{"formula": "Sc3AlIn2N6", "sg": "C2/m", "xc": "LDA", "average electron effective mass [m_e]": 0.53}
{"formula": "Nb2Mo3(110)", "sg": "I4/mmm", "case": "6.7 Å film", "xc": "r2SCAN", "density of states N(E) averaged over approximately EF ± 0.2 eV [states/eV per atom]": 1.039}
{"formula": "WMoS3Te", "sg": "P3m1", "case": "neutral V_S (site 1 of 3), 24-atom cell, from the pure elements", "xc": "PET-OMat-S+D3(BJ) (machine-learned potential)", "defect formation enthalpy ΔHf [eV]": 3.53}
{"formula": "BiSb3Se3Te3", "case": "neutral Se_Sb (next to 3 Se) in a sheet, 20-atom cell, from the pure elements", "xc": "PET-OMat-S (machine-learned potential)", "defect formation enthalpy ΔHf [eV]": 1.06}
{"formula": "ZrSe3", "sg": "P21/m", "case": "2D form, 2 layers", "xc": "optB88-vdW", "work function Φ [eV]": 5.37}
{"formula": "Ba2CuHgS4", "sg": "P4/mmm", "case": "Se_S (5-fold site), 1 in 16", "xc": "r2SCAN", "remark": "doubtful", "density of states N(E) averaged over approximately EF ± 0.4 eV [states/eV per atom]": 0.115}
{"formula": "vacancy-ordered double perovskite Cs2TeCl6", "case": "Tl_Cs, 1 in 8", "xc": "PBE", "lattice parameter along the a axis [Å]": 10.75, "average nearest-neighbor distance at the 12-coordinate dopant site [Å]": 3.732, "change in average atomic volume [%]": -1.650}
{"formula": "YRu2Si2", "sg": "I4/mmm", "case": "neutral Ru vacancy, 25-atom cell, from the pure elements", "xc": "PBEsol", "defect formation enthalpy ΔHf [eV]": 2.50}
{"formula": "ordered PtSe1.5S0.5", "case": "2D form", "xc": "PBE", "remark": "doubtful", "E_vac − E_CBM [eV]": 4.51}
{"formula": "ordered Sn0.1Si0.4Ge0.5", "sg": "Cm", "case": "neutral V_Si (site 3 of 4), 30-atom cell, from the pure elements", "xc": "PBE", "remark": "doubtful: it includes the strain energy of another functional's geometry", "defect formation enthalpy ΔHf [eV]": 1.99}
{"formula": "t-LaNbO4(001)", "case": "5.8 Å film", "xc": "optB88-vdW", "E_vac − E_CBM [eV]": 2.63}
{"formula": "CoPd", "case": "(001) film, about 9 Å thick ({311} on the underlying cubic axes), with Pt for the outermost Pd", "xc": "PBEsol", "density of states N(E) averaged over approximately EF ± 0.2 eV [states/eV per atom]": 1.207, "spin polarization around the Fermi energy [%]": -73.76, "maximum local spin moment [Bohr magnetons]": 1.939}